Calculated properties

r2SCAN run on Ba2CaSrTaNbO9 in P3m1 (remark: doubtful: the cell and its end members may not have kept one structure) finished: Ba3SrTaNbO9–Ca3SrTaNbO9 mixing energy (P3m1 endmembers as reference) = 17.4 meV per atom